Calculated properties

Nb on W's site in amorphous W2N, mean over sites by RPBE on r²SCAN geometries (remark: not checked against measurements; a learned potential made the glass; some hops end in hardly any well; sites were chosen for an easy hop of the host's atom) → barrier to hop into a neighbouring W vacancy 1.10 eV, activation energy of the vacancy hop relative to W's own (barrier difference less binding) -0.75 eV
amorphous SiO2 with 4.1 OH per nm², carrying the product of O-H* + Ru(EtCp)(dmpd) → O-Ru(EtCp)* + Hdmpd, reaction Ru(EtCp)* + H2 → RuH* + EtCpH, 1.45 nm² cell by r²SCAN+rVV10 (remark: not checked against measurements; a structure isn't fully relaxed; one patch of a glass that a learned potential made; the precursor's own reaction is doubtful; the reference surface isn't in its lowest form; the reference surface relaxed to a lower form; the slab has a lower form) → reaction energy (from the separated reactants to the separated products) 3.79 eV, desorption energy of the gaseous product 3.89 eV
InGaZnO4 (amorphous), In atom (with a share of the trapped electrons; neighbours O at 2.04, 2.12, 2.16, 2.29 and 2.52 Å; nearest metal In at 2.85 Å; 4.98 Å from the defect) at interstitial H (charge -1; as a hydroxyl; nearest metals Ga at 2.7 Å, In at 2.8 Å, In at 2.8 Å, Zn at 2.9 Å and In at 2.9 Å) by DFT-r2SCAN (remark: not checked against measurements; a learned potential made the glass; it may ionize in a larger cell; metals trap two of the electrons, and in HSE06 such forms are almost never as stable as charge +1; without the cell's charged background, about 0.2 eV higher per unit of positive charge; with the core hole its sign may differ) → initial-state In 1s binding-energy shift (relative to its element's mean in the defect-free film) -0.19 eV, initial-state In 1s binding-energy shift (relative to the same atom without the defect) -0.19 eV
the second transition state in the aqueous cleavage of the Si-N bond of Si(NH2)3-NH2 (a cluster model of silicon nitride) by HO2⁻ (keeping its O-O bond), 3 further explicit waters, etchant at 1 mol/L, associative path; at this point: H transfer by ωB97M-V/SMD//B3LYP-D4 → Si-N Wiberg bond order (bond to the leaving group) 0.70, intrinsic atomic orbital charge on the central Si 1.69 e, intrinsic atomic orbital charge on the leaving N -1.00 e
orthorhombic (Pca2_1) Hf0.5Zr0.5O2(111) ferroelectric capacitor with Ru(0001) electrodes at zero bias, 6 cation planes thick, ordered alloy, hcp Ru strained to fit the film, abrupt single-domain model, polarization counted from cubic fluorite, polarized from bottom to top, with one O vacancy just above cation plane 5 from the bottom (by its place in the cubic fluorite), on a site that is fourfold in the bulk, one per 45 Å², neutral cell, planes counted from the interface that the polarization points away from by r²SCAN+rVV10 (remark: not checked against measurements) → density of states at the Fermi level in cation plane 1 0.093 per eV per cation, density of states at the Fermi level in cation plane 2 0.0056 per eV per cation, density of states at the Fermi level in cation plane 3 0.00035 per eV per cation, density of states at the Fermi level in cation plane 4 0.00069 per eV per cation, density of states at the Fermi level in cation plane 5 0.0082 per eV per cation, density of states at the Fermi level in cation plane 6 0.16 per eV per cation
a-HfO2 slab with 6.7 surface OH per nm², HfI4 adsorbed on a full inhibitor layer of acetic acid (bound by AcOH + OH* → C2H3O2* + H2O; 6.7 per nm²), 1.19 nm² supercell, gas pressure 10 Pa by transition-state theory on optB88-vdW//r²SCAN+rVV10 (remark: not checked against measurements; one patch of a glass that a learned potential made; with estimated vibrations) → log10 of the equilibrium fractional coverage by the intact molecule, ignoring reactions (250 °C) -0.2
molecular H2 at an interstitial site in a-In-Ga-O (In:Ga atomic ratio 1:2), mean over near-void sites by DFT-HSE06 (remark: a learned potential made the glass; not checked against measurements) → lowest single-hop barrier (charge 0, from H2 to one H on metal and a hydroxyl) 0.71 eV, lowest single-hop barrier (charge 0, H2 moves to another place) 1.02 eV
reaction cyclo[C(CH3)N(CH3)SiHN(CH3)]* → SiHN(C(CH3)(NCH3))(CH3)* on Ir(111) by harmonic transition-state theory on r²SCAN+rVV10//rev-vdW-DF2 (remark: the same calculation in rev-vdW-DF2 missed its lab check on barriers) → log10 of the forward rate constant in s⁻¹ (200 °C) 4.2, log10 of the forward rate constant in s⁻¹ (300 °C) 5.8, log10 of the forward rate constant in s⁻¹ (400 °C) 6.9, log10 of the backward rate constant in s⁻¹ (300 °C) 5.4
gas-phase abstraction Ir(MeCp)(cod) + OH → Ir(cyclo[CH2CH2CHCHCH2CHCHCH])(MeCp) + H2O, cod: 1,5-cyclooctadiene by PW6B95-D3(BJ)//ωB97X-D3(BJ) (remark: the same calculation in ωB97M-V missed its lab check on transition metals' reaction enthalpies) → reaction enthalpy at 298 K -111.3 kJ/mol
Zn solute at the Σ5(210)[001] STGB in fcc Cu, Cu-site substitution, d = 2.6 Å from the GB plane, GB area per solute 0.86 nm² by DFT-r2SCAN (remark: this method missed its lab check) → segregation energy from a substitutional site in bulk Cu (negative if bound) -0.03 eV
the gas-phase dissociative ionization e⁻ + Ni(CO)3(CNMe) → Ni(CO)2(CNMe)⁺ + CO + 2 e⁻, CNMe: methyl isocyanide by r²SCAN-D4//ωB97X-D3(BJ) (remark: not checked against measurements; the double hybrid and the other functionals disagree) → thermochemical threshold energy at 0 K 8.90 eV
gaseous TaCl4(NMe2), name: tetrachloro(dimethylamido)tantalum by ωB97X-D3(BJ) → largest Cl-Ta-N angle 110 degrees
cubic Al (Fm-3m), under (001)[100] shear, all other stress components relaxed by DFT-PBEsol (remark: not checked against measurements; in r2SCAN an instability sets in before the peak) → engineering shear strain at the peak stress 17.5 %
Zr3Al (Pm-3m), Al vacancy by r²SCAN + transition-state theory with r²SCAN vibrations (remark: this method missed its lab check on diffusion in compounds) → log10 of the defect's own diffusion coefficient in cm²/s at 300 °C -19.3
atomic F adlayer on the Si/Ti-terminated C54-TiSi2(131) surface (a < b < c), surface cell area 1.11 nm² by RPBE//rev-vdW-DF2 (remark: not checked against measurements; the surface itself rearranges; at best metastable in rev-vdW-DF2) → mean formation energy per adsorbate (16.3 per nm², against F2(g)) -3.35 eV
surface reaction SiClF2* → SiF2* + Cl* on the Si-terminated MnP-type RhSi(011) surface (axes b < a < c) by optB88-vdW//rev-vdW-DF2 (remark: not checked against measurements) → reaction energy (each species adsorbed separately) -0.46 eV
Zn/W co-substituted wurtzite AlN with cation-site fractions of 25% Zn and 8.33% W, zero stress, one Al32Zn12W4N48 special quasirandom structure (SQS) by r²SCAN+rVV10 (remark: the gap is narrow, which makes responses unsure) → mean Born effective charge of N (perpendicular to c) -2.54 e, mean Born effective charge of N (along c) -2.72 e
a-In–Ga–Zn–O with cation ratio In:Ga:Zn = 2:3:1, O atom (bonded to 1 In, 1 Ga and 2 Zn; 3.72 Å from the defect) at an O vacancy holding one H (charge +1; as H on metal; the missing O was bonded to 1 In, 2 Ga and 1 Zn; nearest metals Ga at 2.0 Å, Ga at 2.2 Å, Zn at 2.2 Å, In at 2.6 Å and Ga at 2.9 Å) by HSE06 on r²SCAN geometries (remark: such values missed their lab check; a learned potential made the glass; includes a lasting rearrangement of the glass; the sign means little, as η is near 1) → quadrupole coupling C_Q of ¹⁷O -2.85 MHz
rutile-type TiO2 with 2 substitutional Al on the Ti sublattice and 1 vacancy on the O sublattice per 8-formula-unit cell, epitaxial (001) film at a biaxial strain of 0%, most stable of the arrangements tested, Cm phase by DFT-PBEsol (remark: not checked against measurements) → strain energy relative to the stress-free cell 0.0 meV per formula unit, mean in-plane stress (positive if tensile) 0.0 GPa
monoclinic Ga2O3, diffusion of interstitial Br, path: the lowest for long-range travel along one line, charge +1 by DFT-HSE06 (remark: not checked against measurements) → migration barrier 0.20 eV, migration volume (positive if pressure raises the barrier) -2.8 Å³, slope of the migration barrier with tensile biaxial strain in the (001) plane 41 meV/%, slope of the migration barrier with tensile strain under uniaxial stress along [100] -72 meV/%
amorphous Al2O3 with 7.2 OH per nm², reaction C3H9OSi* + H* → C3H10OSi at a full inhibitor layer of hexamethyldisilazane (bound by SiMe3(NHSiMe3) + H* → SiC3H9* + SiC3H11N; 2.7 per nm²), 1.11 nm² cell by HSE06-D3(BJ)//r²SCAN+rVV10 (remark: r2SCAN+rVV10 missed its lab check on layers' densities and losses; one patch of a glass that a learned potential made; the slab has a lower form) → activation barrier 0.49 eV, reaction energy (to the adsorbed products) 0.35 eV, reaction energy (to the separated products) 1.53 eV, desorption energy of the gaseous product 1.18 eV
aqueous cleavage of the Si-N bond of Si(OSi(OH)3)(OH)2-NHSiH3 (a cluster model of nitride with silica on it) by OH⁻, 3 additional explicit water molecules, 1 M etchant, associative mechanism by ωB97M-V/SMD//B3LYP-D4 (remark: this method missed its lab check) → electronic energy of the reactant complex relative to the separated reactants -109.9 kJ/mol, electronic energy of the first transition state relative to the separated reactants (Si-O forms and H transfer) -70.4 kJ/mol, electronic energy of the first intermediate relative to the separated reactants (adduct) -96.3 kJ/mol, electronic energy of the second transition state relative to the separated reactants (H transfer) -62.6 kJ/mol, electronic energy of the second intermediate relative to the separated reactants (adduct) -100.4 kJ/mol, electronic energy of the third transition state relative to the separated reactants (Si-N breaks) -98.5 kJ/mol
gaseous MoCl4(OiPr), name: tetrachloro(isopropoxo)molybdenum by ωB97X-D3(BJ) → Hirshfeld charge on the Mo atom 0.71 e, least positive Hirshfeld charge on one Cl atom -0.23 e, most positive Hirshfeld charge on one Cl atom -0.17 e, Hirshfeld charge on the isopropoxo ligand 0.08 e, Hirshfeld spin population on the Mo atom 0.80, lowest Hirshfeld spin population on one Cl atom 0.04
GaAs, substitutional Rh impurity at the Ga site (Rh_{Ga}) by DFT-HSE06 → highest stable charge 1 e